Simulation summary

Crystal, Symmetry, System, Method, Remark, Surface energy σ [J m⁻²]
orthorhombic HfPtSi2(010) slab, Pmn21, 11.4 Å film, r2SCAN+rVV10, doubtful: it includes the strain energy of another functional's geometry, 2.07
WMoSiGe3, Cm, "(010) surface, 9.8 Å film", MACE-MPA-0 (machine-learned potential), -, 1.98
orthorhombic YB(100) slab, Cmcm, 5.3 Å film, DFT-HSE06, doubtful: it includes the strain energy of another functional's geometry, 1.73
monoclinic Hf3BSe3(010) slab, P21/m, 5.3 Å film, DFT-r2SCAN, -, 1.69